First-principles data

- Ca1 Mg2 Sn2 Sr1 (#156): HSE06 + SOC thermopower S (undoped, T = 300 K) -24 μV K⁻¹, thermopower S (undoped, T = 600 K) -41 μV K⁻¹, thermopower S (undoped, T = 900 K) -50 μV K⁻¹